First-principles data

Within r2SCAN, the Zr-Ir-Sn compound ZrIrSn in #62 is found to have a magnetization M of 0.00 μB per atom.
Within r2SCAN, the Y-Mg-Cd compound YMgCd₂ in #225 is found to have a magnetization M of 0.00 μB per atom.
Within r2SCAN+rVV10, HI in P-421c is found to have a magnetization M of 0.00 μB per atom.
InSn₂Se₂Br in #156 was studied in r2SCAN+rVV10, where its magnetization M equals 0.00 μB per atom.